Computed values

With hybrid DFT (HSE06), we obtain for LiLu$_2$RuO$_6$ (P2$_1$/c) (uniaxial strain ε = -2.4% along [010]) an a of 5.222 angstrom, a lattice parameter b of 5.436 angstrom, a c of 9.177 angstrom, a density of 8.412 g/cc, a mean NN distance of 1.992 angstrom and a shortest Lu nearest-neighbour distance of 2.181 angstrom. Calculations on Cs$_3$F$_2$Cl (P$\bar{3}$m1) with DFT (r2SCAN) yield a heat of formation of -2.64 eV per atom. Calculations on Cd$_4$Co (I4/m) (+2.25% (001) biaxial strain, out-of-plane dimension fixed) with PET-OMat-S (machine-learned potential) (remark: without LO-TO splitting) yield a highest Γ-point phonon frequency of 187 cm-1. Calculations on YZrP$_2$ (R$\bar{3}$m) with PET-OMAD-S (machine-learned potential) yield an elastic constant C$_{44}$ of 99.84 GPa, a Poisson's ratio ν$_H$ in the Hill approximation of 0.259, a longitudinal sound velocity v$_l$ (polycrystalline) of 6.334 km s⁻¹, a transverse wave speed c$_T$ in a polycrystalline solid of 3.612 km s⁻¹ and an elastic Debye temperature θ$_D$ of 442.7 K. Calculations on L12 Pd$_3$Sn (+2.4% biaxial strain parallel to (001)) with DFT (PBEsol) (remark: without LO-TO splitting) yield a highest Γ-point phonon frequency of 206 cm-1. Calculations on Cs$_2$CaI$_2$Cl$_2$ (I4/mmm) with DFT (r2SCAN) yield a calculated band gap of 4.62 eV. Calculations on Cu2CdCl4 (P-42m) with GFN1-xTB (tight binding) yield a Hill-averaged shear modulus G$_H$ of 6.35 GPa, a polycrystalline Young's modulus (Hill) of 17.30 GPa, an elastic constant C$_{11}$ of 23.91 GPa, an elastic constant C$_{12}$ of 17.39 GPa and an elastic constant C$_{13}$ of 19.52 GPa. With DFT-LDA, we obtain for HfAgPtZn (I-4m2) (on the lattice of HfRhPtZn) a calculated band gap of 0.00 eV.